When scandium impurity atoms dissolved in hafnium carbide (Fm-3m, cubic) (element-rich limits at μ_i = μ_i(pure element) or where a vacancy formation energy reaches zero, other compounds neglected) is calculated with PBEsol on r2SCAN geometries (remark: the same calculation in r2SCAN missed its lab check; this route is in doubt), the activation energy for Hf-vacancy-mediated diffusion at equilibrium under Hf-rich conditions, referenced to the most stable site is 13.24 eV and the activation energy for Hf-vacancy-mediated diffusion at equilibrium under C-rich conditions, referenced to the most stable site is 12.02 eV.